First-principles data

With LDA, we obtain for In2LuAlSe2S4 (P1) (remark: doubtful: it includes the strain energy of another functional's geometry) a mixing energy relative to In2LuAlS6 and In2LuAlSe6 in the R3 structure of 7.899 meV/atom.